First-principles data

m-zirconium(IV) oxide, Os_{Zr} defect, net spin 2 μB at charge +2 and 3 μB at charge +1 by r²SCAN (remark: a lower electronic state was found; such values missed their lab check) => relaxation energy (charge +2, from the geometry of charge +1) 1.07 eV, Huang Rhys factor (charge +2, from the geometry of charge +1) 29, effective phonon energy (charge +2, along the +2/+1 configuration coordinate) 31 meV, relaxation energy (charge +1, from the geometry of charge +2) 1.54 eV, Huang Rhys factor (charge +1, from the geometry of charge +2) 60, effective phonon energy (charge +1, along the +2/+1 configuration coordinate) 22 meV
bare tungsten(110), Mo(C6H6)2 adsorbed on a full inhibitor layer of bis(dimethylamino)dimethylsilane (bound by SiMe2(NMe2)2 → SiC4H12N* + C2H6N*; 1.3 per nm²), less one molecule per cell,, 1.48 nm² cell by transition-state theory on optB88-vdW//r²SCAN+rVV10 (remark: not checked against measurements; a structure isn't fully relaxed; with estimated vibrations) => Arrhenius activation energy of molecular desorption (250 °C) 3.51 eV, log10 of the rate constant of molecular desorption in s⁻¹ (150 °C) -24.3, log10 of the rate constant of molecular desorption in s⁻¹ (250 °C) -16.2, log10 of the rate constant of molecular desorption in s⁻¹ (350 °C) -10.8
hydroxylated wurtzite ZnO(0001) (5.6 bridging OH/nm²), C atom (in C6H18N3Sn; bonded to 3 H and N; one of 6 alike) of the adsorbed product of the step O-H* + Sn(NMe2)4 → O-Sn(NMe2)3* + HNMe2, coverage 0.92 per nm² by PBEsol ΔSCF on r²SCAN+rVV10 geometries (remark: its lab check passed, but had no case like this; the slab has an unscreened polarization field; the slab's own field lowers the top's lines by roughly 0.2 eV against the substrate's; the product may have lower forms) => core-level C 1s binding energy (from the vacuum level of the adsorbate-free surface, calibrated to one measured line) 288.95 eV
the reaction H2* → 2 H* on Al-terminated RuAl(100) precovered with 7.4 Al per nm², 1.07 nm² cell by RPBE//rev-vdW-DF2 (remark: a stray imaginary mode, so a lower structure may lie near) => activation barrier from the adsorbed reactant 0.81 eV
amorphous InGaZnO_x (In/Ga/Zn molar ratio 1/1/2), O atom (of a hydroxyl; neighbours Ga at 1.93 Å (which has 4 O), Zn at 2.06 Å (4 O), Zn at 2.23 Å (5 O); H at 0.995 Å; 0.99 Å from the defect) at an O vacancy holding two H (charge +2; as one H on metal and a hydroxyl; the missing O was bonded to 1 In, 1 Ga and 2 Zn; nearest metals In at 2.0 Å, Zn at 2.2 Å, Zn at 2.4 Å, Ga at 2.6 Å and Zn at 3.5 Å) by r²SCAN (remark: such values missed their lab check; a learned potential made the glass; includes a lasting rearrangement of the glass) => quadrupole coupling C_Q of ¹⁷O -4.78 MHz, field-gradient asymmetry η 0.49
OH-terminated amorphous Al2O3 (7.2 OH nm⁻²), reaction O-H* + Mo(NMe2)4 → O-Mo(NMe2)3* + HNMe2 (Mo(NMe2)4 = tetrakis(dimethylamido)molybdenum) at a full inhibitor layer of (dimethylamino)trimethylsilane (bound by SiMe3(NMe2) + H* → SiC3H9* + C2H7N; 2.7 per nm²), 1.11 nm² cell, gas at 10 Pa by transition-state theory on optB88-vdW//r²SCAN+rVV10 (remark: not checked against measurements; one patch of a glass that a learned potential made; the slab has a lower form; with estimated vibrations) => log10 of the rate constant of the reaction from the adsorbed state in s⁻¹ (250 °C) -14.1
Ti-doped m-Hf0.5Zr0.5O2 (P21/c), 37.5 cat% Ti, stress-free, one quasi-random Ti12Hf10Zr10O64 cell by r²SCAN (remark: not checked against measurements) => shortest edge of the pseudocubic cell 5.025 Å, middle edge of the pseudocubic cell 5.070 Å, longest edge of the pseudocubic cell 5.268 Å
dissociation of adsorbed CH2C(CH)CH into adsorbed CH2CCH and adsorbed CH on the Ru/Si-terminated (110) surface of CsCl-type RuSi by harmonic transition-state theory on rev-vdW-DF2 (remark: this method missed its lab check on barriers) => log10 of the forward rate constant in s⁻¹ (200 °C) 2.4, log10 of the forward rate constant in s⁻¹ (300 °C) 4.3, log10 of the forward rate constant in s⁻¹ (400 °C) 5.6, log10 of the backward rate constant in s⁻¹ (300 °C, per site at unit coverages) 5.4
O vacancy near the interfaces of HfO2 over SiO2 on Si(001), 3.5 Å into the amorphous HfO2 from interface 2, the first interface of SiO2 with HfO2, at a site bonded to 3 Hf by HISS (remark: one site in one model; one charge is only metastable; the defect moves or rebonds away from this site; a nearby site is lower; a lower state of another sort isn't counted; a lower structure may be missing; the same calculation in HSE06 missed its lab check) => transition level above valence band of Si (+2/+1) 2.74 eV
180° (10-10) domain wall in wurtzite GaN containing a V_Ga–O_N defect complex, the zigzag inversion boundary IDB*, charge -2, defect at (0.333, 0.667, 0) and (-0.333, 0.333, 0) of the non-polar parent's cell, one defect per 99 Å² of wall by HSE06 on r²SCAN+rVV10 geometries (remark: not checked against measurements; uncorrected for its images' field, which can attract the wall) => binding energy to the wall (positive if they attract) 0.670 eV, size of its energy difference between the two domains 0.000 eV
gaseous TaO(OH)2⁺, singlet, cation of: dihydroxooxotantalum by ωB97X-D3(BJ) => zero-point energy 0.817 eV, lowest harmonic wavenumber 182 cm-1, highest harmonic wavenumber 3866 cm-1
gas-phase dissociation CF2CFCF2 → CF2=C=CF2 + F, parent molecule: pentafluoroallyl radical by r²SCAN-D4//ωB97X-D3(BJ) (remark: not checked against measurements) => bond dissociation energy at 0 K 2.93 eV
HfZrO4 (hafnium zirconate) [Pc], N_{O}–Al_{Zr} complex, an ordered alloy, in its lowest form at each charge by r²SCAN (remark: not checked against measurements) => relaxation volume (charge +1, Fermi level at the valence band top) 1.1 Å³, relaxation volume (charge +1, Fermi level at the conduction band bottom) 3.1 Å³
HNMe2 adsorbed on hydroxylated hexagonal La2O3(0001), with 10.0 OH per nm², coverage 0.83 per nm², intact by r²SCAN+rVV10 (remark: one of several forms of this termination; the surface is metastable, as it has a lower form; a bond of the surface opens) => shortest bond from adsorbate N to surface La 2.87 Å, shortest hydrogen bond (N-H···O, from the adsorbate's H to the acceptor) 1.84 Å, largest change in N-H bond length on adsorption 0.018 Å
amorphous Si3N4 with 4.3×10¹⁴ cm⁻² NH2 and 4.3×10¹⁴ cm⁻² NH, reaction N-H* + HfCl4 → N-HfCl3* + HCl at a full inhibitor layer of hexafluoroacetylacetone (enol) (bound by Hhfac + NH2* → C5HO2F6* + NH3; 1.7 per nm²), less one molecule per cell,, 1.16 nm² cell by rev-vdW-DF2//r²SCAN+rVV10 (remark: not checked against measurements; an unconfirmed saddle; its edge-sharing tetrahedra may be unusually reactive; one patch of a glass that a learned potential made; the slab has a lower form) => transition-state energy (relative to the separated reactants) -0.27 eV, activation barrier (from the adsorbed state) 1.28 eV, shift of the transition-state energy by the inhibitor (inhibited less uninhibited surface, each at its best site) 0.80 eV
α-cristobalite SiO2(101) with 4.9 single silanols per nm², band of the O-H stretch of OH bonded to Si (3 modes per cell) at the reacting site before the step O-H* + SiMe3Cl → O-SiMe2Cl* + CH4, 1.6 nm² cell by GGA-PBEsol => mean length of the stretching bonds 0.979 Å